DFT results

Mg2AlTaN4 (#31) | r2SCAN | shear modulus: 72 GPa | elastic modulus (E): 187 GPa
LiPd2Sn (Fm-3m), (331) surface | r2SCAN | surface energy: 1.01 J/m^2